LiRuNiGa [F-43m] was studied in hybrid DFT (HSE06), where its calculated band gap equals 0.0 eV.
D0a TaNi3 was studied in DFT (PBEsol), where its electronic DOS in a window of about ±0.4 eV centered on the Fermi energy equals 0.608 states/eV per atom.
Within hybrid DFT (HSE06), hexagonal HfZrB4 [P6/mmm, no. 191] (2 + 2 superlattice) is found to have a K0 of 257 GPa.
tetragonal Mo2Ag2CuAl3 [P4mm, no. 99] was studied in EAM (force field), where its K0 equals 96 GPa.
Within DFT (r2SCAN), orthorhombic Sn2Ge2SPoTe2 [Fmm2, no. 42] (1 + 1 superlattice) is found to have a ρ of 6.103 g/cm3, a mean distance to the closest neighbouring atom of 2.782 angstrom, a lattice parameter along the a axis of 8.710 angstrom, a length of lattice vector b of 12.13 angstrom, a lattice parameter c of 9.057 angstrom and a ⟨dNN⟩ for Ge of 2.393 angstrom.
Within RPA@r2SCAN, BaCaO4 [Cmmm] (1 + 1 superlattice) is found to have an enthalpy of formation of -2.0 eV atom⁻¹.
cubic Sr2Au [Fm-3m, no. 225] was studied in DFT (r2SCAN), where its ρ equals 5.560 g/cm3, its mean distance to the closest neighbouring atom equals 3.305 angstrom, its lattice parameter along the a axis equals 7.633 angstrom and its average distance from Au to its 8 nearest neighbors equals 3.305 angstrom.
Hf2HgN [P63/mmc] was studied in DFT (r2SCAN), where its electronic DOS in a window of about ±0.4 eV centered on the Fermi energy equals 0.322 states/eV per atom.